With PBEsol, we obtain for GeO8Se2Tl2 [R-3m] a formation energy from the elements of -0.79 eV/atom.
With HSE06, we obtain for Ag2HgGeS4 [I-42m] a hole effective mass (harmonic mean over directions) of 0.370 mₑ.
Calculations on GaNbO4 [I-4] with optB88-vdW yield a theoretical Eg^dir of 4.809 eV.
With r²SCAN, we obtain for AuHf5 [Cmmm] a density ρ of 14.32 g/cm3, a mean nearest-neighbour (NN) spacing of 3.086 Å, a cell length a of 4.396 Å, a b-axis length of 13.12 Å, a lattice parameter c of 4.380 Å and a Hf-site bond distance averaged over the first neighbor shell of 3.257 Å.
With LC-ωPBE, we obtain for VGe2I6 [C2/m] a largest local spin magnetic moment μ_spin of 2.822 μB.
With PBEsol, we obtain for Cu2NbTa2W [Cmmm] a formation energy from the elements of 0.09 eV/atom.
With HLE17, we obtain for BCT-OZn (+2.4% uniaxial strain along [001]) a theoretical band-gap energy of 2.49 eV. Experimentally, unstrained OZn (hexagonal, P63mc) has a band gap of 3.3 eV.
With WC, we obtain for CGe [P63mc] (on the lattice of SiC) a theoretical band-gap energy of 2.21 eV.